Formula, Space group, Case, Theory, Remark, Result
Ni(111) with an adatom, -, "added Ni atom (originally bonded to 3 Ni) carrying 2 Cl and 1 CO, 1.30 nm² cell", r²SCAN+rVV10, a state may be metastable, Bader charge of the Ni atom 0.55 e; total Bader charge of the ligands -1.72 e; outward displacement of the Ni atom 0.07 Å; length of the Ni atom's shortest bond to the surface 2.26 Å; number of the Ni atom's remaining bonds to the surface 3
Al7BN8, Cm, "Ni substituting for Al (Ni_Al), an ordered alloy, on the 4b site with 4 N neighbours at a mean 1.90 Å", DFT (r2SCAN), this charge state isn't settled, Bader charge of the Ni atom (defect charge +2) 0.95 e
gallium aluminum arsenide Ga7AlAs8, F-43m, "Ni substituting for Ga (Ni_Ga), an ordered alloy, on the 4a site with 4 As neighbours at a mean 2.46 Å", DFT (r2SCAN), -, Bader charge of the Ni atom (defect charge 0) 0.37 e; Bader charge of the Ni atom (defect charge -1) 0.33 e; Bader charge of the Ni atom (defect charge -2) 0.19 e